Relaxed structures from a DFT study of O2 adsorbed on Ru(0001) precovered with 4.9 C2H5 per nm²

They can include metastable forms and reference structures, such as a clean host or a free molecule. Learned potentials proposed many of the starting structures, and made any amorphous part.

A slab (C10H25O2Ru64), relaxed in rev-vdW-DF2 with the first 32 atoms held:
101
Lattice="10.8425 0 0 -5.4212 9.3898 0 0 0 25" pbc="T T F"
Ru 0 1.565 6
Ru 2.711 1.565 6
Ru 5.421 1.565 6
Ru 8.132 1.565 6
Ru -1.355 3.912 6
Ru 1.355 3.912 6
Ru 4.066 3.912 6
Ru 6.777 3.912 6
Ru -2.711 6.26 6
Ru 0 6.26 6
Ru 2.711 6.26 6
Ru 5.421 6.26 6
Ru -4.066 8.607 6
Ru -1.355 8.607 6
Ru 1.355 8.607 6
Ru 4.066 8.607 6
Ru 1.355 0.783 8.138
Ru 4.066 0.783 8.138
Ru 6.777 0.783 8.138
Ru 9.487 0.783 8.138
Ru 0 3.13 8.138
Ru 2.711 3.13 8.138
Ru 5.421 3.13 8.138
Ru 8.132 3.13 8.138
Ru -1.355 5.477 8.138
Ru 1.355 5.477 8.138
Ru 4.066 5.477 8.138
Ru 6.777 5.477 8.138
Ru -2.711 7.825 8.138
Ru 0 7.825 8.138
Ru 2.711 7.825 8.138
Ru 5.421 7.825 8.138
Ru 0.014 1.573 10.229
Ru 1.334 8.605 10.249
Ru 5.427 1.544 10.255
Ru 2.711 1.555 10.274
Ru 8.138 1.557 10.272
Ru -1.35 3.902 10.271
Ru 1.355 3.918 10.259
Ru 4.077 3.924 10.268
Ru 6.777 3.924 10.281
Ru 5.439 6.249 10.268
Ru -2.713 6.255 10.254
Ru 0.009 6.282 10.272
Ru 2.713 6.266 10.258
Ru -4.053 8.604 10.279
Ru -1.332 8.584 10.268
Ru 4.064 8.613 10.268
Ru 1.341 0.8 12.322
Ru 9.51 0.814 12.299
Ru 4.063 0.865 12.348
Ru 2.754 3.114 12.321
Ru 5.425 3.116 12.312
Ru 8.103 3.114 12.321
Ru -1.313 5.407 12.345
Ru 1.309 5.414 12.346
Ru 4.034 5.516 12.344
Ru -2.709 7.825 12.336
Ru 2.752 7.774 12.332
Ru 5.42 7.823 12.295
Ru 6.822 0.793 12.363
Ru 6.841 5.507 12.383
Ru 0.016 3.126 12.492
Ru 0.02 7.879 12.556
O -0.007 4.755 13.75
C 0.088 1.714 14.123
C 3.949 2.179 14.098
H 0.938 0.907 14.169
H 9.998 1.058 14.242
H 3.127 2.992 14.222
C 3.417 6.875 14.223
H 4.883 2.801 14.297
H 3.742 5.762 14.258
O -0.015 7.717 14.285
H -3.12 7.905 14.29
C 7.159 0.883 14.488
H 8.282 2.799 14.465
C 7.132 5.726 14.512
H 5.369 7.914 14.525
H 7.942 0.145 14.708
H 2.437 6.813 14.731
H 6.242 0.477 14.933
H 7.702 4.854 14.855
H 6.117 5.64 14.928
C -2.993 6.988 14.965
C 7.524 2.233 15.079
H -1.913 6.844 15.086
C 4.431 7.644 15.069
H 6.662 2.902 15.199
H 4.373 0.364 15.284
C 3.746 1.265 15.325
H 2.702 0.925 15.372
H 4.003 8.59 15.431
C 0.244 2.423 15.476
H 1.185 2.99 15.506
H -0.565 3.148 15.63
H -3.401 7.396 15.91
H 4.763 7.066 15.95
H 8.013 2.145 16.069
H 0.241 1.7 16.311
H 3.971 1.804 16.262

A slab (C10H25O2Ru64, net moment 1.8 μB), relaxed in rev-vdW-DF2 with the first 32 atoms held:
101
Lattice="10.8425 0 0 -5.4212 9.3898 0 0 0 25" pbc="T T F"
Ru 0 1.565 6
Ru 2.711 1.565 6
Ru 5.421 1.565 6
Ru 8.132 1.565 6
Ru -1.355 3.912 6
Ru 1.355 3.912 6
Ru 4.066 3.912 6
Ru 6.777 3.912 6
Ru -2.711 6.26 6
Ru 0 6.26 6
Ru 2.711 6.26 6
Ru 5.421 6.26 6
Ru -4.066 8.607 6
Ru -1.355 8.607 6
Ru 1.355 8.607 6
Ru 4.066 8.607 6
Ru 1.355 0.783 8.138
Ru 4.066 0.783 8.138
Ru 6.777 0.783 8.138
Ru 9.487 0.783 8.138
Ru 0 3.13 8.138
Ru 2.711 3.13 8.138
Ru 5.421 3.13 8.138
Ru 8.132 3.13 8.138
Ru -1.355 5.477 8.138
Ru 1.355 5.477 8.138
Ru 4.066 5.477 8.138
Ru 6.777 5.477 8.138
Ru -2.711 7.825 8.138
Ru 0 7.825 8.138
Ru 2.711 7.825 8.138
Ru 5.421 7.825 8.138
Ru 1.379 3.909 10.25
Ru 6.792 3.898 10.246
Ru -0.012 1.559 10.257
Ru 2.738 1.568 10.263
Ru 5.42 1.56 10.279
Ru 8.138 1.573 10.266
Ru -1.358 3.913 10.278
Ru 4.058 3.926 10.253
Ru 0.004 6.244 10.269
Ru -2.69 6.263 10.271
Ru 2.707 6.252 10.252
Ru 5.411 6.266 10.27
Ru -4.046 8.581 10.276
Ru -1.359 8.612 10.252
Ru 1.369 8.614 10.271
Ru 4.079 8.595 10.312
Ru 1.369 0.811 12.293
Ru 4.072 0.773 12.316
Ru 6.754 0.79 12.331
Ru 5.375 3.112 12.324
Ru 0.02 3.195 12.307
Ru 6.774 5.443 12.3
Ru -1.362 5.458 12.325
Ru -0.011 7.804 12.328
Ru 2.719 7.788 12.342
Ru 9.455 0.801 12.351
Ru 2.654 3.079 12.372
Ru 8.161 3.072 12.389
Ru 4.134 5.441 12.376
Ru 1.342 5.551 12.37
Ru -2.741 7.825 12.39
Ru 5.454 7.834 12.357
H 1.106 1.266 14.141
C 1.569 2.329 14.111
C 5.3 4.809 14.082
C 1.244 6.887 14.089
H 9.411 1.162 14.244
C 8.593 1.992 14.231
H 6.429 5.067 14.16
H 0.421 7.708 14.195
H 5.334 3.667 14.25
H 2.194 7.495 14.305
H 0.652 2.95 14.361
H 6.19 7.698 14.41
C -3.53 7.883 14.389
H 6.723 0.753 14.455
H -3.435 8.919 14.747
H 9.111 2.769 14.815
C 7.413 1.435 15.027
H -2.78 5.915 15.084
H 3.312 1.627 15.208
H -0.033 5.598 15.285
C 0.988 6.003 15.322
H 6.775 2.246 15.406
C 2.479 2.334 15.351
H 1.673 5.147 15.364
C 4.73 5.39 15.387
H 4.803 6.487 15.385
C -2.849 6.964 15.409
H 2.918 3.323 15.53
H 3.67 5.139 15.505
H -1.818 7.311 15.579
H 7.752 0.825 15.886
H 1.92 2.045 16.257
H 5.275 5.011 16.27
H 1.096 6.576 16.261
H -3.369 6.985 16.384
O -1.47 3.998 16.954
O -0.435 3.321 17.107

A slab (C10H25O2Ru64, net moment 1.8 μB), relaxed in rev-vdW-DF2 with the first 32 atoms held:
101
Lattice="10.8425 0 0 -5.4212 9.3898 0 0 0 25" pbc="T T F"
Ru 0 1.565 6
Ru 2.711 1.565 6
Ru 5.421 1.565 6
Ru 8.132 1.565 6
Ru -1.355 3.912 6
Ru 1.355 3.912 6
Ru 4.066 3.912 6
Ru 6.776 3.912 6
Ru -2.711 6.26 6
Ru 0 6.26 6
Ru 2.711 6.26 6
Ru 5.421 6.26 6
Ru -4.066 8.607 6
Ru -1.355 8.607 6
Ru 1.355 8.607 6
Ru 4.066 8.607 6
Ru 1.355 0.782 8.138
Ru 4.066 0.782 8.138
Ru 6.776 0.782 8.138
Ru 9.487 0.782 8.138
Ru 0 3.13 8.138
Ru 2.711 3.13 8.138
Ru 5.421 3.13 8.138
Ru 8.132 3.13 8.138
Ru -1.355 5.477 8.138
Ru 1.355 5.477 8.138
Ru 4.066 5.477 8.138
Ru 6.776 5.477 8.138
Ru -2.711 7.825 8.138
Ru 0 7.825 8.138
Ru 2.711 7.825 8.138
Ru 5.421 7.825 8.138
Ru 6.786 3.899 10.233
Ru 0.006 1.555 10.256
Ru 2.73 1.576 10.263
Ru 5.441 1.554 10.273
Ru 8.131 1.562 10.273
Ru -1.363 3.914 10.27
Ru 1.379 3.91 10.263
Ru 4.058 3.925 10.25
Ru 0.008 6.244 10.268
Ru -2.689 6.263 10.269
Ru 2.708 6.251 10.253
Ru 5.411 6.266 10.27
Ru -4.048 8.592 10.286
Ru -1.354 8.61 10.268
Ru 1.376 8.616 10.266
Ru 4.079 8.591 10.316
Ru 1.396 0.815 12.317
Ru 4.092 0.781 12.325
Ru 6.772 0.782 12.32
Ru 9.472 0.798 12.341
Ru 5.424 3.114 12.318
Ru -0.026 3.182 12.303
Ru 6.781 5.447 12.291
Ru -1.357 5.482 12.318
Ru 0.012 7.806 12.333
Ru 2.711 7.799 12.348
Ru 2.701 3.08 12.379
Ru 8.199 3.08 12.367
Ru 4.136 5.413 12.377
Ru 1.352 5.542 12.369
Ru -2.754 7.814 12.388
Ru 5.463 7.823 12.365
C 9.309 2.395 14.108
C 5.315 4.725 14.061
C 1.256 6.881 14.091
H 9.571 1.271 14.233
H 5.497 3.584 14.196
H 6.398 5.114 14.171
H 0.429 7.699 14.198
H 1.384 1.365 14.254
C 2.245 2.126 14.263
H -0.527 2.898 14.297
H 2.2 7.502 14.307
C -3.672 7.868 14.347
H 6.058 7.594 14.352
H 3.954 0.716 14.534
H -3.676 8.9 14.719
H 1.762 2.941 14.83
C 3.388 1.519 15.075
H -2.81 5.963 15.072
H 7.495 2.165 15.301
C 8.451 2.707 15.35
H 0.019 5.544 15.284
C 1.016 6.004 15.334
H 4.125 2.279 15.364
H 8.231 3.782 15.416
C 4.645 5.135 15.384
H 1.75 5.192 15.405
H 4.444 6.217 15.409
C -2.965 7.003 15.398
H 3.688 4.612 15.504
H -1.967 7.422 15.602
H 3.02 1.035 15.999
H 8.977 2.417 16.275
H 5.28 4.883 16.252
H 1.075 6.597 16.264
H -3.522 6.987 16.354
O 1.331 3.081 17.284
O 0.207 3.545 17.549

A slab (C10H25O2Ru64), relaxed in rev-vdW-DF2 with the first 32 atoms held:
101
Lattice="10.8425 0 0 -5.4212 9.3898 0 0 0 25" pbc="T T F"
Ru 0 1.565 6
Ru 2.711 1.565 6
Ru 5.421 1.565 6
Ru 8.132 1.565 6
Ru -1.355 3.912 6
Ru 1.355 3.912 6
Ru 4.066 3.912 6
Ru 6.777 3.912 6
Ru -2.711 6.26 6
Ru 0 6.26 6
Ru 2.711 6.26 6
Ru 5.421 6.26 6
Ru -4.066 8.607 6
Ru -1.355 8.607 6
Ru 1.355 8.607 6
Ru 4.066 8.607 6
Ru 1.355 0.783 8.138
Ru 4.066 0.783 8.138
Ru 6.777 0.783 8.138
Ru 9.487 0.783 8.138
Ru 0 3.13 8.138
Ru 2.711 3.13 8.138
Ru 5.421 3.13 8.138
Ru 8.132 3.13 8.138
Ru -1.355 5.477 8.138
Ru 1.355 5.477 8.138
Ru 4.066 5.477 8.138
Ru 6.777 5.477 8.138
Ru -2.711 7.825 8.138
Ru 0 7.825 8.138
Ru 2.711 7.825 8.138
Ru 5.421 7.825 8.138
Ru 1.365 3.908 10.248
Ru 0.01 1.57 10.27
Ru 2.708 1.572 10.264
Ru 5.452 1.559 10.261
Ru 8.14 1.573 10.257
Ru -1.352 3.9 10.263
Ru 4.058 3.917 10.262
Ru 6.795 3.912 10.262
Ru 2.733 6.242 10.273
Ru 5.422 6.249 10.29
Ru -2.696 6.267 10.261
Ru 0.002 6.268 10.26
Ru -4.058 8.595 10.258
Ru -1.353 8.593 10.26
Ru 1.351 8.604 10.28
Ru 4.081 8.592 10.287
Ru 1.354 0.792 12.343
Ru 4.086 0.806 12.3
Ru 6.795 0.798 12.314
Ru 9.478 0.809 12.328
Ru 0.088 3.112 12.3
Ru 5.402 3.137 12.307
Ru -1.37 5.435 12.313
Ru 1.35 5.437 12.315
Ru 6.817 5.444 12.331
Ru 0.07 7.785 12.341
Ru 2.678 7.827 12.328
Ru 5.459 7.814 12.335
Ru 2.774 3.068 12.384
Ru 4.104 5.512 12.405
Ru -2.706 7.851 12.417
Ru 8.221 3.109 12.518
O -2.6 4.762 13.886
C 3.897 2.338 14.082
C -3.986 8.631 14.096
H 9.438 0.999 14.23
H 4.177 1.203 14.164
H 4.926 2.819 14.246
H -1.957 7.537 14.167
C 8.748 1.939 14.259
C 0.996 7.523 14.277
H 1.319 0.337 14.363
H 1.123 5.277 14.397
H 2.097 7.798 14.361
H 5.896 8.165 14.435
H 6.768 0.949 14.503
C 4.145 5.916 14.536
H 4.028 7.005 14.685
H -1.475 2.661 14.823
C -2.795 8.018 14.822
H 0.518 8.34 14.846
H 3.204 5.467 14.882
C 0.766 6.183 14.97
C 7.52 1.554 15.075
H 6.276 5.835 15.066
O -2.401 4.781 15.233
H -0.301 5.988 15.163
H 2.153 2.07 15.371
H 7.008 2.463 15.424
C 3.122 2.588 15.388
H 5.427 4.339 15.383
C 5.308 5.432 15.389
H -2.23 8.773 15.388
H 2.919 3.657 15.527
H -3.075 7.172 15.463
H 1.317 6.113 15.927
H 7.782 0.936 15.955
H 3.692 2.237 16.267
H 5.168 5.73 16.447

A slab (C10H25Ru64), relaxed in rev-vdW-DF2 with the first 32 atoms held:
99
Lattice="10.8425 0 0 -5.4212 9.3898 0 0 0 25" pbc="T T F"
Ru 0 1.565 6
Ru 2.711 1.565 6
Ru 5.421 1.565 6
Ru 8.132 1.565 6
Ru -1.355 3.912 6
Ru 1.355 3.912 6
Ru 4.066 3.912 6
Ru 6.777 3.912 6
Ru -2.711 6.26 6
Ru 0 6.26 6
Ru 2.711 6.26 6
Ru 5.421 6.26 6
Ru -4.066 8.607 6
Ru -1.355 8.607 6
Ru 1.355 8.607 6
Ru 4.066 8.607 6
Ru 1.355 0.783 8.138
Ru 4.066 0.783 8.138
Ru 6.777 0.783 8.138
Ru 9.487 0.783 8.138
Ru 0 3.13 8.138
Ru 2.711 3.13 8.138
Ru 5.421 3.13 8.138
Ru 8.132 3.13 8.138
Ru -1.355 5.477 8.138
Ru 1.355 5.477 8.138
Ru 4.066 5.477 8.138
Ru 6.777 5.477 8.138
Ru -2.711 7.825 8.138
Ru 0 7.825 8.138
Ru 2.711 7.825 8.138
Ru 5.421 7.825 8.138
Ru 0.014 1.572 10.268
Ru 2.708 1.578 10.271
Ru 5.445 1.559 10.257
Ru 8.142 1.575 10.265
Ru -1.352 3.906 10.271
Ru 1.366 3.906 10.255
Ru 4.055 3.915 10.262
Ru 6.791 3.913 10.265
Ru 2.727 6.247 10.267
Ru -2.694 6.254 10.267
Ru -0.002 6.266 10.27
Ru 5.419 6.25 10.278
Ru -4.042 8.593 10.252
Ru -1.35 8.589 10.256
Ru 1.354 8.603 10.28
Ru 4.079 8.591 10.292
Ru 1.371 0.772 12.338
Ru 4.08 0.793 12.299
Ru 6.793 0.793 12.312
Ru 9.473 0.811 12.334
Ru 0.048 3.148 12.301
Ru 5.426 3.144 12.302
Ru 1.351 5.437 12.315
Ru -1.36 5.476 12.319
Ru 6.812 5.458 12.325
Ru 2.664 7.827 12.339
Ru 5.478 7.813 12.321
Ru 2.784 3.078 12.39
Ru 8.2 3.095 12.398
Ru 4.116 5.504 12.4
Ru -2.722 7.835 12.376
Ru 0.056 7.772 12.373
C 3.872 2.337 14.102
C -3.778 8.584 14.121
H 1.403 0.329 14.222
H 4.146 1.203 14.17
H 9.47 1.151 14.224
C 8.749 2.067 14.242
H 4.897 2.81 14.266
C 1.1 7.549 14.263
H 2.21 7.834 14.319
H 6.043 8.131 14.321
H 6.815 1.014 14.535
H 1.283 5.323 14.463
C 4.388 5.871 14.516
H 6.599 5.661 14.581
H 4.248 6.951 14.703
H -1.46 2.787 14.791
H 0.641 8.379 14.83
H 3.523 5.375 14.982
C 0.915 6.232 15.013
C 7.558 1.632 15.097
C 5.683 5.407 15.173
H -0.15 6.045 15.214
H 5.712 4.319 15.323
H -1.963 8.798 15.326
H 2.116 2.06 15.373
C 3.088 2.573 15.405
C -2.933 8.283 15.375
H 7.004 2.506 15.468
H -2.727 7.206 15.453
H 2.889 3.642 15.556
H 7.865 1.014 15.963
H 1.472 6.216 15.97
H 5.84 5.882 16.162
H 3.646 2.204 16.285
H -3.452 8.603 16.297
